Relaxed structures from a DFT study of these cases:
- a C vacancy with added 3 H near the interface of nitrided SiO2 on the polar faces of 4H-SiC
- a C vacancy near the interface of nitrided SiO2 on the polar faces of 4H-SiC

They can include metastable forms and reference structures, such as a clean host or a free molecule. Learned potentials proposed many of the starting structures, and made any amorphous part.

A periodic cell (C82H6N13O62Si122, charge +1), relaxed in r2SCAN:
285
Lattice="11.0972 0 0 -0.4268 11.089 0 -0.4669 -0.38 26.8402" pbc="T T T"
C 7.981 0.701 0.537
C 2.022 2.059 0.706
C 6.341 6.514 0.748
C 3.284 7.287 0.684
C 0.205 7.949 0.677
C 10.126 2.94 0.787
N 5.003 1.377 0.914
C 1.214 5.06 0.852
N 8.371 8.785 0.879
N 5.404 9.565 0.856
N 2.447 10.25 0.932
N 10.539 10.971 0.888
N 7.092 3.607 0.965
N 4.193 4.284 0.963
N 9.247 5.823 1
Si 7.102 10.007 1.24
Si 1.573 0.325 1.344
Si 9.723 1.135 1.293
Si 6.678 1.902 1.339
Si 3.755 2.589 1.345
Si 5.027 7.851 1.264
Si 1.992 8.55 1.316
Si 10.042 9.289 1.281
Si 4.138 10.757 1.343
Si 0.761 3.334 1.409
Si 8.774 4.135 1.419
Si 5.84 4.776 1.425
Si 2.944 5.513 1.411
Si 8.047 7.076 1.394
Si -0.162 6.25 1.452
C 1.574 0.379 3.237
C 9.676 1.133 3.201
C 6.707 1.857 3.235
C 3.712 2.592 3.246
C 4.995 7.77 3.186
C 1.991 8.494 3.216
C 10.121 9.239 3.199
C 7.128 10.026 3.177
C 4.143 10.732 3.235
C 0.743 3.338 3.278
C 8.828 4.087 3.292
C 5.855 4.826 3.296
C 2.883 5.56 3.282
C -0.124 6.287 3.305
C 7.979 7.056 3.274
Si 6.698 8.296 3.848
Si 3.712 9.002 3.839
Si 0.718 9.736 3.849
Si 8.836 10.486 3.833
Si 6.278 0.139 3.859
Si 3.287 0.87 3.865
Si 0.29 1.611 3.856
Si 8.403 2.353 3.878
Si 5.424 3.088 3.887
Si 2.452 3.826 3.896
Si 10.544 4.562 3.909
Si 7.555 5.328 3.912
Si 4.582 6.061 3.892
Si 1.589 6.778 3.883
Si 9.689 7.539 3.894
C 0.283 1.62 5.744
C 6.282 0.137 5.767
C 3.291 0.873 5.762
C 8.408 2.351 5.782
C 5.431 3.092 5.785
C 2.446 3.828 5.787
C 10.544 4.572 5.795
C 7.557 5.325 5.8
C 4.58 6.06 5.787
C 1.585 6.774 5.772
C 9.69 7.539 5.789
C 6.696 8.281 5.766
C 3.714 8.998 5.751
C 0.726 9.735 5.751
C 8.836 10.48 5.751
Si 1.563 0.391 6.329
Si 9.687 1.112 6.381
Si 6.705 1.858 6.406
Si 3.726 2.595 6.396
Si 0.73 3.338 6.389
Si 8.831 4.085 6.398
Si 5.852 4.822 6.411
Si 2.876 5.555 6.397
Si -0.128 6.304 6.397
Si 7.981 7.051 6.409
Si 4.996 7.781 6.403
Si 2.007 8.491 6.364
Si 10.121 9.26 6.398
Si 7.129 9.996 6.396
Si 4.149 10.728 6.365
C 1.559 0.404 8.192
C 9.692 1.106 8.276
C 6.702 1.856 8.31
C 3.732 2.596 8.29
C 0.731 3.342 8.279
C 8.827 4.091 8.28
C 5.85 4.82 8.31
C 2.879 5.551 8.286
C -0.128 6.313 8.287
C 7.988 7.049 8.312
C 4.996 7.774 8.31
C 2.01 8.479 8.257
C 10.131 9.268 8.312
C 7.126 9.993 8.305
C 4.146 10.724 8.275
Si 2.393 10.239 8.713
Si -0.097 -0.092 8.919
Si 7.99 0.627 8.929
Si 4.991 1.353 8.929
Si 2.025 2.088 8.867
Si 10.093 2.843 8.862
Si 7.131 3.59 8.931
Si 4.149 4.318 8.941
Si 1.165 5.095 8.883
Si 9.273 5.809 8.927
Si 6.281 6.545 8.941
Si 3.294 7.264 8.936
Si 0.312 8.027 8.934
Si 8.422 8.776 8.939
Si 5.414 9.493 8.937
H 2.144 10.268 10.141
C 2.03 2.134 10.743
C 10.086 2.845 10.72
C 8.004 0.628 10.838
C 4.979 1.329 10.842
C 7.141 3.59 10.834
C 1.169 5.12 10.757
C 9.289 5.812 10.839
C 6.298 6.541 10.844
C 8.445 8.788 10.844
C -0.04 -0.082 10.858
C 4.168 4.3 10.86
C 3.318 7.184 10.858
C 0.343 8.052 10.867
C 5.403 9.478 10.857
Si 0.715 3.373 11.167
Si 8.867 4.071 11.446
Si 8.009 7.053 11.448
H 2.958 9.512 11.41
Si 9.72 1.16 11.452
Si 6.713 1.867 11.456
Si 3.709 2.595 11.476
Si 5.877 4.817 11.487
Si 2.862 5.485 11.5
Si -0.106 6.282 11.502
Si 5.006 7.724 11.506
Si 10.16 9.297 11.501
Si 7.141 10 11.473
H 2.923 0.009 11.567
Si 2.045 8.288 11.607
Si 4.234 10.736 11.597
Si 1.523 0.607 11.661
C 0.727 3.325 12.899
C 6.682 1.878 13.327
C 8.006 7.06 13.314
C 9.723 1.177 13.352
C 3.686 2.601 13.392
C 8.899 4.054 13.367
C 5.908 4.827 13.402
C 2.828 5.491 13.445
C 4.976 7.714 13.429
C 10.125 9.316 13.408
C 7.116 10.008 13.363
C 4.145 10.703 13.443
C -0.124 6.257 13.458
C 1.973 8.451 13.451
C 1.562 0.448 13.61
Si 8.403 2.365 13.945
Si 2.208 3.734 13.915
Si -0.383 4.396 13.919
Si 7.663 5.334 13.942
Si 6.279 0.163 14.004
Si 0.328 1.868 13.975
Si 5.426 3.128 14.013
Si 9.68 7.585 13.983
Si 6.708 8.258 13.992
Si 3.699 8.956 13.993
Si 8.812 10.558 13.97
Si 3.332 0.9 14.081
Si 4.558 5.952 14.074
Si 1.564 6.699 14.146
Si 0.715 9.737 14.128
C 0.72 3.338 15.228
H 6.713 8.254 15.472
O 8.403 2.202 15.583
O 7.949 5.458 15.554
O 3.502 8.909 15.61
O 8.571 10.75 15.602
N 6.325 0.421 15.734
O 3.656 0.982 15.693
O 4.555 5.682 15.711
N 9.509 7.778 15.691
N 5.389 3.112 15.77
N 1.632 6.765 15.909
N 0.75 9.409 15.863
Si 7.95 0.768 16.234
Si 5.084 1.481 16.342
H 0.705 3.323 16.317
Si 2.141 8.407 16.348
Si 8.979 6.325 16.459
O 10.344 5.441 16.73
Si -0.621 8.77 16.739
Si 5.015 4.503 16.758
Si 0.6 6.238 17.226
O 6.127 5.178 17.731
O 7.946 0.884 17.808
O 3.91 3.934 17.839
O 8.212 6.791 17.769
O 0.026 7.675 17.758
O 9.755 9.692 17.849
O 2.601 8.382 17.869
O 4.943 1.542 17.953
O 1.156 5.639 18.641
Si 6.868 6.359 18.55
O 5.942 7.68 18.704
O 0.287 0.65 18.837
Si 4.003 2.604 18.784
O 2.53 1.978 18.978
Si 10.014 10.474 19.241
Si 7.628 0.391 19.311
O 6.034 10.346 19.334
Si 2.473 8.844 19.401
O 2.073 10.41 19.374
Si 1.729 0.733 19.583
O 9.009 -0.239 19.82
Si 5.54 8.844 19.763
O 7.435 5.814 19.951
O 3.952 8.787 20.034
O 10.141 6.22 20.133
Si 0.682 6.366 20.059
O 1.435 7.824 20.129
O 7.41 1.741 20.163
O 4.628 2.847 20.24
O -0.37 9.8 20.568
Si 8.804 5.526 20.771
O 8.926 3.9 20.885
O 1.425 0.854 21.182
O 6.25 8.446 21.151
Si 7.922 2.715 21.368
O 1.193 5.626 21.408
Si 5.128 2.629 21.761
Si 0.213 10.664 21.839
O 6.552 3.387 21.935
O 5.425 1.078 22.149
O 8.571 6.157 22.229
O 7.585 10.436 22.172
O 8.664 1.839 22.514
Si 6.604 9.209 22.515
O 10.527 0.033 22.779
O 3.979 3.128 22.764
O 1.266 9.891 22.8
Si 8.975 0.327 23.01
Si 1.293 5.776 23.01
O 5.293 9.807 23.24
O 2.35 6.92 23.439
Si 5.27 0.237 23.525
Si 7.722 6.62 23.502
O 7.331 8.174 23.475
O 1.824 4.373 23.58
O 6.39 5.711 23.66
O -0.104 6.134 23.729
O 3.711 0.228 23.869
Si 3.183 3.663 24.053
Si 2.034 10.352 24.158
O 8.628 0.009 24.578
O 4.59 7.319 24.706
O 6.137 0.864 24.766
O 4.2 4.679 24.794
Si 5.296 5.861 24.828
O 8.627 6.532 24.819
Si 2.992 7.523 24.786
O 2.574 9.057 24.936
O 1.497 0.125 25.121
O 2.652 2.526 25.075
Si 10.12 6.051 25.088
O -0.059 2.156 25.197
O 8.26 2.37 25.342
Si 7.595 0.866 25.502
O 9.98 4.468 25.454
Si 1.418 1.648 25.669
Si 9.728 2.91 25.806
O 2.518 6.696 26.111
O -0.29 7.145 26.111
O 6.14 5.859 26.203
H 0.792 4.689 26.602

A periodic cell (C82H6N13O62Si122, charge +1, net moment 2 μB), relaxed in r2SCAN:
285
Lattice="11.0972 0 0 -0.4268 11.089 0 -0.4669 -0.38 26.8402" pbc="T T T"
C 7.977 0.71 0.535
C 2.018 2.069 0.706
C 6.336 6.524 0.749
C 3.28 7.297 0.685
C 0.202 7.96 0.676
C 10.121 2.949 0.785
N 4.998 1.387 0.914
C 1.209 5.071 0.852
N 8.367 8.795 0.879
N 5.399 9.575 0.857
N 2.443 10.26 0.934
N 10.535 10.981 0.888
N 7.086 3.618 0.964
N 4.186 4.295 0.965
N 9.243 5.835 1.001
Si 7.097 10.017 1.239
Si 1.568 0.334 1.343
Si 9.718 1.145 1.29
Si 6.673 1.912 1.335
Si 3.75 2.599 1.344
Si 5.022 7.861 1.265
Si 1.988 8.561 1.317
Si 10.038 9.299 1.279
Si 4.133 10.767 1.344
Si 0.756 3.344 1.406
Si 8.769 4.145 1.415
Si 5.835 4.787 1.425
Si 2.938 5.525 1.413
Si 8.042 7.086 1.394
Si -0.165 6.261 1.452
C 1.568 0.39 3.237
C 9.67 1.143 3.197
C 6.701 1.867 3.232
C 3.706 2.603 3.247
C 4.988 7.781 3.189
C 1.986 8.506 3.218
C 10.116 9.249 3.198
C 7.122 10.037 3.176
C 4.137 10.743 3.237
C 0.737 3.35 3.276
C 8.822 4.098 3.289
C 5.848 4.838 3.296
C 2.877 5.573 3.285
C -0.127 6.3 3.306
C 7.974 7.067 3.274
Si 0.283 1.621 3.849
Si 6.692 8.307 3.849
Si 3.706 9.014 3.844
Si 0.712 9.746 3.849
Si 8.83 10.496 3.83
Si 6.273 0.15 3.859
Si 3.282 0.881 3.865
Si 8.397 2.363 3.874
Si 5.419 3.099 3.885
Si 2.446 3.84 3.893
Si 10.536 4.575 3.901
Si 7.549 5.339 3.91
Si 4.577 6.073 3.893
Si 1.584 6.794 3.889
Si 9.683 7.55 3.893
C 0.275 1.632 5.737
C 8.83 10.489 5.746
C 6.277 0.148 5.766
C 3.284 0.886 5.765
C 8.401 2.362 5.775
C 5.426 3.103 5.784
C 2.439 3.845 5.786
C 10.533 4.589 5.787
C 7.549 5.335 5.798
C 4.574 6.073 5.789
C 1.58 6.795 5.783
C 9.682 7.55 5.787
C 6.689 8.291 5.766
C 3.708 9.012 5.759
C 0.718 9.746 5.753
Si 1.553 0.399 6.319
Si 9.677 1.119 6.374
Si 6.7 1.867 6.404
Si 3.723 2.611 6.384
Si 0.715 3.356 6.359
Si 8.821 4.095 6.392
Si 5.846 4.834 6.414
Si 2.872 5.574 6.403
Si -0.135 6.319 6.397
Si 7.973 7.06 6.41
Si 4.99 7.793 6.41
Si 2.002 8.515 6.383
Si 10.112 9.269 6.399
Si 7.124 10.005 6.397
Si 4.146 10.741 6.373
C 1.541 0.426 8.188
C 9.68 1.111 8.265
C 6.698 1.868 8.304
C 3.718 2.616 8.292
C 0.701 3.375 8.261
C 8.818 4.098 8.272
C 5.843 4.827 8.312
C 2.875 5.574 8.292
C -0.135 6.325 8.283
C 7.98 7.052 8.311
C 4.989 7.785 8.314
C 2 8.515 8.291
C 10.122 9.273 8.307
C 7.122 9.999 8.302
C 4.146 10.742 8.281
Si 1.986 2.144 8.735
Si 2.399 10.276 8.749
Si 10.068 2.842 8.849
Si -0.121 -0.092 8.924
Si 7.98 0.63 8.932
Si 4.998 1.368 8.94
Si 7.126 3.597 8.934
Si 1.161 5.121 8.878
Si 9.267 5.812 8.928
Si 6.273 6.552 8.947
Si 0.296 8.035 8.95
Si 8.414 8.778 8.943
Si 4.144 4.339 8.953
Si 3.288 7.291 8.96
Si 5.416 9.5 8.952
H 2.589 1.194 10.18
H 2.142 10.49 10.205
C 10.095 2.817 10.702
C 1.181 5.073 10.743
C 7.999 0.622 10.835
C 5.015 1.355 10.85
C 2.112 1.98 10.802
C 7.153 3.587 10.832
C 9.285 5.791 10.833
C 6.288 6.536 10.847
C 8.437 8.769 10.843
C -0.098 -0.106 10.851
C 4.163 4.305 10.87
C 3.293 7.232 10.873
C 0.303 8.003 10.867
C 5.438 9.472 10.861
Si 0.717 3.317 11.127
Si 9.713 1.131 11.448
Si 8.875 4.058 11.437
Si 8.005 7.038 11.447
H 2.891 9.725 11.442
Si 6.727 1.862 11.46
Si 3.777 2.594 11.532
Si 5.886 4.813 11.492
Si 2.861 5.51 11.505
Si -0.108 6.256 11.495
Si 4.999 7.737 11.51
Si 10.14 9.26 11.497
Si 7.144 9.987 11.474
Si 1.992 8.387 11.604
Si 4.224 10.723 11.572
Si 1.522 0.342 11.71
C 0.789 3.263 12.854
C 9.744 1.153 13.343
C 6.709 1.865 13.333
C 8.019 7.039 13.312
C 3.719 2.583 13.419
C 8.927 4.029 13.351
C 5.927 4.811 13.404
C 2.844 5.474 13.441
C -0.104 6.223 13.445
C 4.987 7.703 13.433
C 10.14 9.288 13.411
C 7.136 9.992 13.365
C 4.177 10.69 13.45
C 1.982 8.426 13.468
C 1.592 0.392 13.638
Si 0.362 1.823 13.946
Si 8.431 2.343 13.942
Si 2.24 3.712 13.902
Si -0.348 4.36 13.873
Si 7.686 5.311 13.936
Si 6.297 0.144 14.006
Si 5.461 3.113 14.03
Si 9.695 7.555 13.981
Si 6.722 8.243 13.992
Si 3.708 8.947 13.995
Si 8.83 10.534 13.971
Si 3.368 0.864 14.085
Si 4.574 5.941 14.072
Si 1.582 6.681 14.142
Si 0.731 9.691 14.153
C 0.742 3.313 15.183
O 7.97 5.419 15.549
H 6.733 8.235 15.472
O 8.439 2.188 15.58
O 3.51 8.891 15.616
O 8.598 10.735 15.604
N 6.356 0.411 15.74
O 3.683 0.968 15.7
O 4.566 5.662 15.708
N 9.528 7.737 15.69
N 5.421 3.098 15.783
N 1.643 6.731 15.912
N 0.755 9.374 15.886
Si 7.979 0.757 16.234
Si 5.111 1.464 16.349
H 0.706 3.314 16.271
Si 2.154 8.374 16.351
Si 9 6.282 16.456
O 10.364 5.398 16.729
Si 5.027 4.488 16.76
Si -0.615 8.73 16.751
Si 0.615 6.203 17.229
O 6.129 5.169 17.739
O 7.978 0.879 17.809
O 3.915 3.915 17.833
O 8.233 6.752 17.765
O 0.03 7.633 17.768
O 2.612 8.343 17.873
O 9.751 9.647 17.86
O 4.964 1.53 17.96
Si 6.883 6.348 18.548
O 1.168 5.61 18.65
O 5.971 7.68 18.692
O 0.298 0.613 18.822
Si 4.009 2.587 18.778
O 2.539 1.951 18.962
Si 10.019 10.446 19.241
Si 7.644 0.385 19.308
O 6.047 10.342 19.325
Si 2.488 8.819 19.399
O 2.086 10.384 19.37
Si 1.739 0.706 19.569
O 9.021 -0.25 19.825
Si 5.557 8.838 19.752
O 7.441 5.814 19.957
O 3.971 8.77 20.026
O 10.149 6.211 20.138
Si 0.691 6.349 20.06
O 1.45 7.804 20.134
O 7.419 1.733 20.163
O 4.62 2.841 20.24
O -0.364 9.779 20.572
Si 8.81 5.522 20.774
O 8.929 3.895 20.885
O 6.265 8.445 21.143
O 1.43 0.837 21.168
Si 7.924 2.711 21.366
O 1.197 5.612 21.414
Si 5.126 2.627 21.758
Si 0.217 10.654 21.835
O 6.551 3.382 21.929
O 5.419 1.075 22.146
O 8.576 6.15 22.235
O 7.584 10.441 22.176
O 8.666 1.841 22.517
Si 6.606 9.209 22.509
O 10.53 0.033 22.772
O 3.982 3.131 22.767
O 1.266 9.888 22.805
Si 8.979 0.329 23.01
Si 1.295 5.775 23.013
O 5.29 9.802 23.231
O 2.352 6.921 23.44
Si 5.269 0.233 23.521
Si 7.724 6.621 23.501
O 7.332 8.175 23.471
O 1.826 4.376 23.594
O 6.392 5.713 23.663
O -0.101 6.138 23.732
O 3.713 0.225 23.875
Si 3.188 3.664 24.057
Si 2.033 10.353 24.162
O 8.637 0.015 24.581
O 4.588 7.322 24.709
O 6.14 0.859 24.76
O 4.205 4.681 24.8
Si 5.297 5.866 24.83
O 8.627 6.541 24.82
Si 2.99 7.525 24.787
O 2.57 9.058 24.944
O 1.496 0.129 25.124
O 2.657 2.526 25.079
Si 10.119 6.058 25.088
O -0.059 2.164 25.197
O 8.258 2.375 25.34
Si 7.597 0.869 25.498
O 9.977 4.475 25.456
Si 1.417 1.654 25.668
Si 9.726 2.917 25.803
O 2.517 6.698 26.114
O -0.29 7.153 26.112
O 6.141 5.868 26.205
H 0.789 4.701 26.602

A periodic cell (C82H6N13O62Si122, charge +3), relaxed in r2SCAN:
285
Lattice="11.0972 0 0 -0.4268 11.089 0 -0.4669 -0.38 26.8402" pbc="T T T"
C 7.996 0.714 0.536
C 2.034 2.07 0.708
C 6.356 6.525 0.742
C 3.296 7.298 0.68
C 0.22 7.96 0.674
C 10.139 2.95 0.787
N 5.017 1.392 0.917
C 1.227 5.069 0.86
N 8.388 8.798 0.878
N 5.418 9.58 0.857
N 2.462 10.263 0.938
N 10.554 10.982 0.893
N 7.107 3.622 0.966
N 4.204 4.298 0.97
N 9.264 5.836 1.007
Si 5.041 7.863 1.247
Si 7.118 10.021 1.224
Si 1.587 0.337 1.335
Si 9.738 1.149 1.283
Si 6.695 1.917 1.325
Si 3.766 2.602 1.334
Si 2.005 8.562 1.307
Si 10.058 9.3 1.27
Si 4.152 10.771 1.332
Si 0.773 3.342 1.405
Si 8.79 4.147 1.409
Si 5.854 4.791 1.416
Si 2.957 5.528 1.407
Si -0.145 6.262 1.448
Si 8.062 7.089 1.383
C 1.589 0.39 3.242
C 9.696 1.145 3.205
C 6.724 1.874 3.23
C 3.725 2.607 3.25
C 5.008 7.784 3.183
C 2.005 8.51 3.22
C 10.138 9.25 3.202
C 7.146 10.038 3.17
C 4.158 10.747 3.236
C 0.756 3.347 3.288
C 8.843 4.102 3.292
C 5.868 4.84 3.296
C 2.894 5.577 3.29
C -0.107 6.301 3.314
C 7.993 7.07 3.272
Si 6.301 0.155 3.836
Si 6.712 8.31 3.832
Si 3.726 9.016 3.826
Si 0.733 9.749 3.842
Si 8.852 10.498 3.819
Si 3.301 0.885 3.854
Si 0.31 1.617 3.854
Si 8.422 2.367 3.864
Si 5.439 3.103 3.873
Si 2.465 3.844 3.887
Si 10.557 4.576 3.899
Si 7.568 5.342 3.9
Si 4.596 6.076 3.881
Si 1.604 6.8 3.884
Si 9.701 7.552 3.885
C 6.314 0.157 5.746
C 8.856 10.491 5.745
C 3.307 0.889 5.77
C 0.313 1.622 5.772
C 8.432 2.365 5.775
C 5.445 3.106 5.784
C 2.457 3.852 5.794
C 10.557 4.588 5.797
C 7.567 5.337 5.797
C 4.591 6.076 5.787
C 1.6 6.806 5.799
C 9.7 7.551 5.791
C 6.707 8.294 5.761
C 3.73 9.018 5.754
C 0.739 9.748 5.766
Si 1.595 0.383 6.335
Si 4.189 10.751 6.321
Si 9.701 1.118 6.37
Si 6.729 1.875 6.38
Si 3.741 2.62 6.37
Si 0.74 3.357 6.361
Si 8.841 4.099 6.383
Si 5.863 4.839 6.4
Si 2.891 5.582 6.397
Si -0.119 6.322 6.391
Si 7.988 7.061 6.397
Si 5.009 7.794 6.389
Si 2.026 8.529 6.37
Si 10.128 9.27 6.39
Si 7.151 10.009 6.371
C 4.218 10.761 8.223
C 1.604 0.388 8.286
C 9.709 1.109 8.271
C 6.729 1.881 8.29
C 3.73 2.625 8.298
C 0.72 3.369 8.286
C 8.834 4.104 8.273
C 5.851 4.833 8.309
C 2.885 5.585 8.303
C -0.122 6.33 8.29
C 7.988 7.054 8.31
C 5 7.789 8.307
C 2.023 8.539 8.332
C 10.135 9.274 8.314
C 7.153 10.005 8.286
Si 2.007 2.141 8.739
Si 2.533 10.268 8.72
Si 10.075 2.845 8.848
Si -0.111 -0.102 8.938
Si 7.999 0.636 8.915
Si 5.032 1.396 8.891
Si 7.139 3.611 8.92
Si 4.152 4.353 8.947
Si 1.17 5.125 8.879
Si 9.271 5.817 8.922
Si 6.279 6.555 8.937
Si 3.3 7.302 8.948
Si 0.297 8.039 8.941
Si 8.422 8.775 8.929
Si 5.459 9.5 8.897
H 2.605 1.17 10.182
H 3.004 10.407 10.311
C 10.079 2.819 10.707
C 7.98 0.631 10.827
C 5.013 1.392 10.814
C 7.138 3.604 10.825
C 1.168 5.077 10.752
C 9.26 5.795 10.836
C 6.256 6.547 10.845
C 8.403 8.766 10.836
C 5.428 9.476 10.819
C -0.147 -0.114 10.869
C 2.124 1.9 10.86
C 4.138 4.332 10.872
C 3.252 7.324 10.88
C 0.248 8.004 10.867
Si 0.692 3.323 11.137
Si 6.73 1.891 11.449
Si 8.855 4.063 11.445
Si 9.67 1.145 11.458
Si 3.762 2.614 11.546
Si 5.868 4.825 11.499
Si 2.832 5.526 11.525
Si -0.15 6.234 11.511
Si 7.974 7.038 11.453
Si 4.984 7.753 11.519
Si 10.076 9.255 11.515
Si 7.139 9.997 11.464
Si 4.333 10.782 11.462
Si 1.863 8.298 11.646
H 1.756 10.103 11.56
Si 1.367 0.382 11.786
C 0.763 3.255 12.863
C 6.671 1.875 13.311
C 7.985 7.043 13.316
C 7.09 9.996 13.344
C 4.074 10.69 13.304
C 9.707 1.157 13.354
C 3.694 2.598 13.419
C 8.896 4.029 13.357
C 5.901 4.818 13.407
C 2.814 5.485 13.449
C 4.955 7.712 13.431
C 10.095 9.29 13.419
C -0.135 6.223 13.453
C 1.93 8.442 13.453
C 1.537 0.398 13.653
Si 2.211 3.718 13.912
Si -0.383 4.362 13.887
Si 7.658 5.316 13.95
Si 6.252 0.157 13.959
Si 0.311 1.839 13.981
Si 8.389 2.345 13.954
Si 5.433 3.122 14.042
Si 9.655 7.555 14.001
Si 6.69 8.249 13.999
Si 3.664 8.949 13.96
Si 8.781 10.536 13.979
Si 3.318 0.883 14.055
Si 4.55 5.942 14.089
Si 1.547 6.674 14.166
Si 0.673 9.697 14.185
C 0.715 3.317 15.197
H 6.699 8.257 15.477
O 8.373 2.168 15.582
O 7.956 5.419 15.552
O 3.455 8.951 15.571
O 8.536 10.72 15.601
N 6.282 0.39 15.686
O 3.647 0.939 15.653
O 4.541 5.656 15.712
N 9.495 7.742 15.699
N 5.386 3.09 15.782
N 1.631 6.756 15.911
N 0.718 9.382 15.892
Si 7.905 0.732 16.232
Si 5.058 1.454 16.338
H 0.677 3.322 16.284
Si 2.131 8.403 16.364
Si 8.982 6.28 16.474
O 10.361 5.408 16.708
Si 5.01 4.486 16.782
Si 10.444 8.734 16.771
Si 0.603 6.21 17.242
O 6.121 5.173 17.733
O 7.87 0.849 17.796
O 3.9 3.906 17.838
O 8.217 6.749 17.776
O 0.018 7.64 17.764
O 4.907 1.504 17.938
O 2.616 8.366 17.867
O 9.716 9.654 17.864
O 1.164 5.611 18.644
Si 6.868 6.345 18.572
O 5.954 7.673 18.708
O 0.284 0.606 18.813
Si 3.982 2.574 18.79
O 2.507 1.955 18.957
Si 7.6 0.379 19.325
Si 9.998 10.453 19.252
Si 2.474 8.823 19.41
O 6.013 10.331 19.355
O 2.074 10.387 19.364
Si 1.718 0.705 19.574
O 8.996 -0.232 19.808
Si 5.537 8.823 19.783
O 7.435 5.801 19.966
O 3.949 8.751 20.042
O 10.146 6.194 20.128
Si 0.685 6.34 20.071
O 1.427 7.804 20.116
O 7.397 1.742 20.154
O 4.616 2.813 20.235
O -0.385 9.783 20.575
Si 8.809 5.511 20.783
O 8.925 3.886 20.886
O 1.415 0.835 21.168
O 6.247 8.426 21.167
Si 7.912 2.71 21.366
O 1.204 5.609 21.416
Si 5.122 2.62 21.762
Si 0.207 10.652 21.843
O 6.541 3.387 21.924
O 5.425 1.073 22.157
O 8.588 6.15 22.238
O 7.586 10.428 22.164
O 8.649 1.832 22.512
Si 6.608 9.202 22.525
O 10.525 0.034 22.78
O 3.973 3.129 22.759
O 1.263 9.886 22.806
Si 8.971 0.321 23.003
Si 1.306 5.772 23.017
O 5.302 9.803 23.255
O 2.373 6.912 23.438
Si 5.272 0.233 23.533
Si 7.735 6.62 23.506
O 7.346 8.174 23.484
O 1.826 4.373 23.605
O 6.401 5.713 23.661
O -0.089 6.147 23.732
O 3.713 0.22 23.879
Si 3.193 3.663 24.057
Si 2.035 10.346 24.162
O 8.628 0.01 24.575
O 4.601 7.319 24.733
O 6.136 0.869 24.776
O 4.214 4.676 24.8
Si 5.308 5.859 24.827
O 8.636 6.533 24.828
Si 3.001 7.521 24.786
O 2.571 9.05 24.947
O 1.504 0.12 25.135
O 2.672 2.524 25.087
Si 10.132 6.059 25.084
O -0.046 2.16 25.199
O 8.272 2.378 25.345
Si 7.602 0.875 25.49
O 10 4.478 25.465
Si 1.43 1.65 25.662
Si 9.742 2.918 25.796
O 2.52 6.694 26.116
O -0.277 7.151 26.116
O 6.158 5.851 26.205
H 0.802 4.696 26.61
